DFT results

The reaction O-Si(SiCl3)Cl2* + NH3 → O-Si(SiCl3)Cl(NH2)* + HCl (co-reactant's ligand exchange; following O-H* + Si2Cl6 → O-Si(SiCl3)Cl2* + HCl; the grafted Si is bonded to one O of the surface; SiCl3 = trichlorosilyl) on alpha-cristobalite SiO2 (101) surface, single silanol coverage 4.9 /nm² (1.63 nm² slab cell) was studied in RPBE//r2SCAN+rVV10 (remark: r2SCAN+rVV10 missed its lab check on barriers; the saddle covers only part of the step), where its forward reaction barrier from the adsorbed state equals 0.60 eV, its relative energy of the transition state (zero = separated reactants) equals 0.29 eV, its reverse barrier relative to an intermediate state equals 0.46 eV and its overall kinetic barrier for reaction and desorption (largest cumulative climb between any state and a later one) equals 0.60 eV.
Within r2SCAN + Boltzmann transport with a constant mean free path, Sc5Si3 [P63/mcm] (r2SCAN structure) (remark: not checked against measurements) is found to have an orbital magnetoresistance with the field perpendicular to the current (three-axis average, field × mean free path = 100 T nm) of 2.4 %, an orbital magnetoresistance with the field perpendicular to the current (three-axis average, field × mean free path = 1000 T nm) of 49 %, a longitudinal orbital MR ratio [ρ(B) − ρ(0)]/ρ(0) at Bℓ = 100 T nm, three-axis mean of 0.81 % and a longitudinal orbital MR ratio [ρ(B) − ρ(0)]/ρ(0) at Bℓ = 1000 T nm, three-axis mean of 14 %.
the gas-phase dissociation BCl3(OMe2) → BCl3 + Me2O was studied in r2SCAN-D4//ωB97X-D3(BJ) (remark: not checked against measurements), where its bond cleavage energy at 0 K equals 0.46 eV.
Within PW6B95-D3(BJ)//ωB97X-D3(BJ), the reactant complex of the gas-phase reaction Si(OCH3)3(CH2CH2CH3) + SiH3NHSiH3 → Si(OCH3)2(N(SiH3)2)(CH2CH2CH3) + CH3OH (singlet; second reactant: a molecular model of an imide bridge; surface modeled: silicon nitride) (remark: not checked against measurements) is found to have an enthalpy relative to the separated reactants at 298 K of -30.0 kJ mol⁻¹.
Within transition-state theory on rev-vdW-DF2//r2SCAN+rVV10, the etch step (*Si)SiH2Cl + HF(g) + H2O(g) → *SiH + H2O(g) + SiH2ClF(g) (HF breaking the last Si-Si back bond, with H2O as the proton's relay) on H-terminated Si(111) (one H per surface Si atom) (periodic slab with a lateral area of 1.15 nm²) (remark: r2SCAN+rVV10 missed its lab check on barriers) is found to have a log base 10 of the per-second reaction rate constant of the adsorbed species at 25 °C of -8.1, a log base 10 of the per-second reaction rate constant of the adsorbed species at 250 °C of -0.3 and a log base 10 of the per-second reaction rate constant of the adsorbed species at 600 °C of 3.7.
Within PBE0-D3(BJ)//ωB97X-D3(BJ), gaseous N2F2 (name: difluorodiazene) is found to have a vertical ionization energy of 13.74 eV and an adiabatic ionization energy of 12.37 eV.
Within PBEsol on r2SCAN geometries, one impact of a neutral 35 eV Ar atom on W(110) without adsorbates (incident along the normal, on a line that passes 0.87 Å from W at the top and 0.84 Å from W 2.1 Å below the top, slab at 0 K, at the moment of the greatest force on the projectile) (remark: not checked against measurements; one trajectory, not a mean) is found to have a system potential energy measured from that of the unperturbed target and the free projectile of 20.97 eV.
a polar o-phase (Pca21) Hf0.5Zr0.5O2 (100) film with 6 layers of metal ions and vacuum on both sides (Ps along c, interleaved Hf and Zr atomic layers, double-sided NH3 adsorption, 2 per side per 26 Å² cell) was studied in PBEsol on r2SCAN+rVV10 geometries (remark: not checked against measurements; sensitive to the arrangement of H), where its vacuum level of the positively polarized surface relative to the negatively polarized surface equals -0.64 eV.
An O atom (bonded to 4 In; 3.70 Å from the defect) at interstitial H (charge -1; as a hydroxyl; nearest metals In at 2.4 Å, In at 2.5 Å, In at 2.6 Å, In at 2.7 Å and In at 2.9 Å) in amorphous In-Ga-Zn-O (In:Ga:Zn = 10:1:1) was studied in LAK on r2SCAN geometries (remark: such values missed their lab check; a learned potential made the glass; the structure isn't a minimum in HSE06; it may ionize in a larger cell; metals trap two of the electrons, and in HSE06 such forms are almost never as stable as charge +1; includes a lasting rearrangement of the glass), where its NQCC C_Q for ¹⁷O equals 2.25 MHz.
Within r2SCAN+rVV10, the etch step (*Ge)(*Si)SiCl2 + Cl(g) → (*Si)SiCl3 + *Ge• (Cl• breaking the Si-Ge back bond, from the Si side; once the site has reacted with 1 Cl2) on Si0.5Ge0.5(100)-(2×1), with one Cl on each dimer atom (1.22 nm² cell) (remark: includes the strain of a crowded layer; its electronic state is in doubt; one random arrangement of the alloy; the saddle covers only a later part of the step) is found to have a r(Si-Cl) at the TS, bond formed of 2.09 Å, a r(Si-Ge) at the TS, bond broken of 2.86 Å and a lower bound on ν‡, the imaginary frequency at the saddle point of 31 1/cm.
Within PBEsol, tetragonal (P42/nmc) HfO2 doped with Al on 6.25% of the cation sites, with compensating vacancies on 1.56% and uncompensated vacancies on 3.12% of the O sites (unstressed, disorder represented by a single Hf30Al2O61 quasirandom cell) (remark: the same calculation in r2SCAN+rVV10 missed its lab check; the tetragonal cell is distorted, and is tetragonal only on average) is found to have a mean static relative permittivity at constant strain of 27.9, a lowest principal clamped static permittivity ε^S of 22.0, a middle principal static relative permittivity at fixed strain of 29.9 and a greatest principal value of the static relative permittivity tensor at zero strain change of 31.9.
Within ωB97M-V/SMD//B3LYP-D4, the third transition state in the aqueous cleavage of the Si-Si bond of SiHF-Si on an edge of a ten-atom cage cut from silicon and capped with H, as on a (100) face (a cluster model of silicon) by F⁻ (3 further explicit waters, etchant at 1 mol/L, associative path; at this point: Si-O forms) is found to have a central Si atomic charge (IAO) of 1.34 e, a leaving Si atom charge (IAO) of -0.43 e and a forming-bond Si–O Wiberg index of 0.19.
Within ωB97M-V//ωB97X-D3(BJ), the electron-impact fragmentation of WF4(NH2) gas into the cation WF3(NH2)⁺ and the atomic anion F⁻ (remark: not checked against measurements) is found to have a thermodynamic energy threshold E_thr at 0 K of 9.74 eV.
Within r2SCAN+rVV10//rev-vdW-DF2, the TiBr3 adsorbate on the N/Ti-terminated TiN(100) facet (remark: the same calculation in rev-vdW-DF2 missed its lab check) is found to have an adsorption energy (negative values indicate binding) of -3.65 eV and an E_form (ref. Ti(s), HBr(g), H2(g)) of -6.79 eV.
RuCp2 adsorbed on bare NiSi(010), in the setting Pnma, whose b is the shortest axis (molecular adsorption, coverage 0.89 nm⁻²) was studied in r2SCAN+rVV10 (remark: not checked against measurements; the thin slab distorts; the surface is metastable, as it has a lower form; at best metastable, as a reacted form is lower in r2SCAN+rVV10), where its E_ads (negative for stable adsorption) equals -0.81 eV.
Zn_Ga in β-gallium oxide (charge 0, spin 1/2, on the Ga site with 4 O at a mean 1.84 Å, about Cs symmetry, nucleus: Ga with 4 O at 1.83 to 1.87 Å, 4.43 Å from the atom with the most spin, mean of 2 alike) was studied in PBEsol on HSE06 geometries (remark: the isotropic part lacks core polarization), where its ⁶⁹Ga isotropic hyperfine coupling equals -5.73 MHz and its Ga-69 dipolar hyperfine constant A_dip (A∥ = A_iso + 2A_dip) equals 0.63 MHz.
the gas-phase ion-pair formation e⁻ + ReO2(NMe2) → ReO(NMe2)⁺ + O⁻ + e⁻ was studied in PBE0-D3(BJ)//ωB97X-D3(BJ) (remark: not checked against measurements), where its thermodynamic energy threshold E_thr at 0 K equals 12.99 eV.
a vacancy of O at the head-to-tail 90° domain wall on (011) in polar orthorhombic (Pca21) HfO2 (a twin that exchanges b and c, by the operation (a,c,b), charge 0, defect at (0.25, 0.75, 0.75) of the non-polar parent's cell, 3-fold O site, one defect per 74 Å² of wall, wall moving with oxygen staying in its cation tetrahedron) was studied in LDA on r2SCAN+rVV10 geometries (remark: not checked against measurements), where its clean-wall barrier for an equal wall area equals 0.088 eV.
Within r2SCAN+rVV10, one Ca atom on free-standing graphene with a Stone-Wales defect (remark: this method missed its lab check) is found to have an adsorption energy at the most stable site, relative to the isolated atom (positive = bound) of 2.33 eV, an energy at the top of the pass-through barrier, relative to the atom far from the sheet of 5.74 eV, a most favorable site energy measured from bulk calcium of -0.10 eV, a saddle-point energy for Ca permeation through the sheet, relative to bulk Ca of 7.98 eV, a most favorable site energy, adatom on the perfect sheet as reference of -1.14 eV and a transition-state energy for passing through the sheet, relative to an adatom on the pristine sheet of 6.93 eV.
Within PBEsol on r2SCAN geometries, Mo migration by the vacancy mechanism in Ti2AlN [P63/mmc] (on Al's site, paired with a vacancy of Al) (remark: the same calculation in r2SCAN missed its lab check) is found to have an activation energy of diffusion at a fixed vacancy concentration of 0.88 eV.
fragmentation of a free AlI molecule into the Al⁻ anion and atomic iodine upon electron capture was studied in B2GP-PLYP-D3(BJ)//ωB97X-D3(BJ) (remark: not checked against measurements), where its thermodynamic energy threshold E_thr at 0 K equals 3.40 eV.
ZrO2:Ti (Pca2₁, Ti on 12.5% of cation sites) (unstressed, disorder represented by a single Zr28Ti4O64 quasirandom cell) was studied in HSE06, where its mean static relative permittivity at constant strain equals 34.5, its κ along the long axis a (static, fixed strain) equals 23.2, its clamped static relative permittivity along b equals 36.5 and its low-frequency dielectric constant along [001], the polar axis, at constant strain equals 43.9.
Within ωB97M-V//PBE0-D3(BJ), the gas-phase reaction SnCl3(OEt) → SnHCl3 + MeCHO (remark: not checked against measurements) is found to have a molar enthalpy of reaction, Δ_rH_m, at 298 K of 80.7 kJ mol⁻¹, a reaction free energy at 298 K and 1 bar of 32 kJ mol⁻¹, a reaction free energy at 500 K and 1 bar of -4 kJ mol⁻¹ and a reaction free energy at 700 K and 1 bar of -40 kJ mol⁻¹.
Within transition-state theory on r2SCAN+rVV10, the etch step *RuF3 + *F → RuF4(g) (the Ru is an adatom, and takes F from the terrace) on Ru(0001) at a terrace loading of 8.9 F/nm² (lateral cell area of 1.01 nm²) (remark: not checked against measurements; the path was followed in a higher electronic state; the products lie above the transition state) is found to have a log10 of the rate constant of crossing the barrier in s⁻¹ from the start of the path, 25 °C of 11.4, a log10 of the rate constant of crossing the barrier in s⁻¹ from the start of the path, 250 °C of 11.9 and a log10 of the rate constant of crossing the barrier in s⁻¹ from the start of the path, 600 °C of 12.2.